tetragonal PbAl$_2$TiO$_6$ [P4/mmm, #123], cell parameters taken from PbAl$_2$HfO$_6$ by DFT (r2SCAN) -> harmonic mean of the directional hole effective masses 0.417 mₑ
Al2NP [P-6m2] by DFT-LDA (remark: doubtful) -> harmonic mean of the directional hole effective masses 1.160 mₑ
tetragonal Rb$_2$CaH$_4$ [I4/mmm, #139], (110) in-plane biaxial strain of -1% by WC -> harmonic mean of the directional hole effective masses 1.335 mₑ, E$_{strained}$ − E$_{unstrained}$ 0.544 meV/atom, mean in-plane stress (negative in compression) -0.443 GPa
SnPtS4 [C2/m] by DFT-LDA -> harmonic mean of the directional hole effective masses 0.519 mₑ
monoclinic TaNb$_2$VO$_{10}$ [Pm, #6], under an applied pressure of 1.5 GPa by DFT (PBE) -> harmonic mean of the directional hole effective masses 2.366 mₑ
orthorhombic Ta$_2$S$_5$ [Pbam, #55] by DFT (PBEsol) (remark: doubtful) -> harmonic mean of the directional hole effective masses 0.964 mₑ
trigonal Al$_6$PAs$_2$Sb$_3$ [P3m1, #156], (0001) in-plane biaxial strain of +1.5% by DFT-LDA -> harmonic mean of the directional hole effective masses 0.257 mₑ, E$_{strained}$ − E$_{unstrained}$ 4.860 meV/atom, mean in-plane stress (negative in compression) 2.011 GPa
monoclinic CsH$_2$PO$_4$ [P2$_1$/m, #11], [001], [010] shear strain component = +3.38% by DFT (PBEsol) (remark: doubtful) -> harmonic mean of the directional hole effective masses 5.567 mₑ
Bi2Te3 [R-3m] by DFT (PBE) (remark: doubtful: the gap is so narrow that the bands may be inverted) -> harmonic mean of the directional hole effective masses 0.064 mₑ; vs lab value: hole mass = 0.21 m_e (300 K)
CuAlTe$_2$, atomically thin sheet, uniaxial strain of +3% in the sheet plane, transverse to the shortest primitive vector by GLLB-SC (remark: doubtful) -> harmonic mean of the directional hole effective masses 0.373 mₑ
Ba3ZrTi2O9 [Amm2] by WC -> harmonic mean of the directional hole effective masses 1.450 mₑ
Rb2Li2TeSe3 [P3m1], at 0.5 GPa by DFT (PBE) -> harmonic mean of the directional hole effective masses 1.199 mₑ
rhombohedral AsSbSeTe$_2$ [R3m, #160] by r2SCAN+D3(BJ) (remark: doubtful) -> harmonic mean of the directional hole effective masses 0.370 mₑ
SnCdSe$_2$, atomically thin sheet, +0.75% uniaxial strain along the shortest lattice vector by DFT (r2SCAN) -> harmonic mean of the directional hole effective masses 0.674 mₑ, E$_{strained}$ − E$_{unstrained}$ 0.195 meV/atom, uniaxial stress (tension positive) 0.212 N/m
cubic MgZnSc$_4$O$_8$ [F-43m, #216] by mBJ -> harmonic mean of the directional hole effective masses 1.570 mₑ
rhombohedral LiBiO$_2$ [R-3m, #166] by WC -> harmonic mean of the directional hole effective masses 1.124 mₑ
WMo3S3Te5 [Pm], -0.8% biaxial strain in the (001) plane by DFT (PBEsol) -> harmonic mean of the directional hole effective masses 1.989 mₑ
MgZn3Te4 [Pmm2] by PBE+D3(BJ) -> harmonic mean of the directional hole effective masses 0.241 mₑ
orthorhombic SnPbSTe [Pmn2$_1$, #31] by SCAN -> harmonic mean of the directional hole effective masses 0.107 mₑ
orthorhombic YSc$_2$Ga$_2$N$_5$ [Imm2, #44], uniaxial ε_[001] = +1.6%, ε$_⊥$ = 0 by r2SCAN+D3(BJ) -> harmonic mean of the directional hole effective masses 0.450 mₑ, E$_{strained}$ − E$_{unstrained}$ 3.399 meV/atom, σ (uniaxial, tension positive) 5.812 GPa
Sc2InGaSe6 [R3], +2% biaxial strain in the (0001) plane, other dimensions held by DFT (PBE) (remark: doubtful: the gap is so narrow that the bands may be inverted) -> harmonic mean of the directional hole effective masses 0.654 mₑ
monoclinic ordered MoS$_{0.25}$Se$_{1.75}$ [Cm, #8] by DFT-LDA -> harmonic mean of the directional hole effective masses 0.849 mₑ
rhombohedral GeTi$_3$O$_8$ [R3m, #160] by DFT (PBEsol) (remark: doubtful) -> harmonic mean of the directional hole effective masses 1.293 mₑ
tetragonal BaSnO$_2$ [P4mm, #99] by DFT-LDA (remark: doubtful) -> harmonic mean of the directional hole effective masses 1.016 mₑ
monoclinic Sn$_4$SSe$_2$Te [Pm, #6] by rev-vdW-DF2 -> harmonic mean of the directional hole effective masses 0.457 mₑ
tetragonal Pb$_2$HfZrO$_6$ [P4/mmm, #123] by DFT (PBE) (remark: doubtful) -> harmonic mean of the directional hole effective masses 1.633 mₑ
marcasite-type FeSe$_2$ by DFT (PBE) (remark: doubtful) -> harmonic mean of the directional hole effective masses 0.775 mₑ
tetragonal Hf$_2$ZrTiO$_8$ [I-42m, #121], uniaxial ε_[110] = +2%, ε$_⊥$ = 0 by DFT (r2SCAN) -> harmonic mean of the directional hole effective masses 1.733 mₑ, E$_{strained}$ − E$_{unstrained}$ 3.381 meV/atom, σ (uniaxial, tension positive) 5.552 GPa
orthorhombic TiSi$_2$O$_6$ [C222, #21], (001) in-plane biaxial strain of +0.75% by DFT (PBE) (remark: doubtful) -> harmonic mean of the directional hole effective masses 2.162 mₑ
tetragonal CuGaI$_4$ [I-4, #82] by DFT-LDA -> harmonic mean of the directional hole effective masses 0.688 mₑ
monoclinic ordered Mg$_{0.25}$Zn$_{0.75}$O [Cc, #9], (001) in-plane biaxial strain of -1% by GLLB-SC -> harmonic mean of the directional hole effective masses 1.011 mₑ
monoclinic TiVO$_4$ [P2$_1$/m, #11], (100) in-plane biaxial strain of -4.5% by PBE+U (remark: doubtful: the cell's symmetry or starting geometry may have kept it from a lower structure) -> harmonic mean of the directional hole effective masses 3.314 mₑ